{"formula": "Y₂PtCd", "sg": "#225", "xc": "r2SCAN", "formation energy per atom [eV per atom]": -0.8}
{"formula": "NaCaAlH₆", "sg": "#216", "xc": "rSCAN", "formation energy per atom [eV per atom]": -0.4}